We ran PBEsol on bismuth replacing selenium (BiSe) in Zn2Mg2SeTe3 in Pm (substitution level 1/4) and found that its substitutional energy is 2.24 eV.
When CuAuTiHf in P4mm is calculated with r²SCAN, the volume per atom is 16.7 Å³/atom.